Simulation summary

When the (100) face of YCoSn in Pnma (film thickness 7.2 Å) is calculated with PBEsol+DMFT, the maximum long-time d-shell magnetic moment in the paramagnetic phase is 0.309 μ_B, the max. instantaneous d moment is 1.467 μ_B and the quasiparticle mass renormalization is 1.341.